| Compound | System | Functional | Remark | Result |
|---|---|---|---|---|
| amorphous form of InGaZnO₄ | O atom (bonded to 2 In and 1 Ga; 3.61 Å from the defect) at an O vacancy (charge +2; the missing O was bonded to 2 In and 1 Zn; nearest metals In at 2.2 Å, Ga at 2.4 Å, Zn at 2.7 Å, Ga at 3.0 Å and In at 3.0 Å) | r2SCAN | not checked against measurements; a learned potential made the glass; without the cell's charged background, about 0.2 eV higher per unit of positive charge; with the core hole its sign may differ | initial-state O 1s binding-energy shift (relative to its element's mean in the defect-free film) -0.30 eV; initial-state O 1s binding-energy shift (relative to the same atom without the defect) -0.15 eV |
| single-silanol-terminated (101) surface of α-cristobalite SiO₂ with a hydroxyl density of 4.9 nm⁻² | etch step (*O)SiF3 + PF5(g) → *OPF4 + SiF4(g) (PF5 breaking the last Si-O back bond; once the site has reacted with 2 HF), 1.63 nm² cell | RPBE//r2SCAN+rVV10 | r2SCAN+rVV10 missed its lab check on barriers | activation barrier (from the adsorbed state) 3.34 eV; transition-state energy (relative to the separated reactants) 3.56 eV; reverse barrier (from the adsorbed products) 3.44 eV; overall barrier (largest rise from any state to a later one, desorption included) 3.56 eV |
| atomic nitrogen adsorbed on ruthenium (0001) with nitrogen preadsorbed at 5.9 atoms/nm² | 1.02 nm² cell | rev-vdW-DF2 | - | shortest bond from adsorbate N to surface Ru 1.86 Å |